Computed values

r2SCAN molecular dynamics predicts that the recoil ejection of S from the surface of reconstructed, initially unterminated m-HfO2(001) with S substituting for O (0.9 per nm²) (kick along the outward normal to the S atom, which has 3 S-Hf bonds to the surface and is outermost, 1.06 nm² cell at 0 K, one trajectory after a recoil of 8.566 eV) has a mag. moment on the S (atomic spheres, 93.75 fs) of 0.96 Bohr magnetons.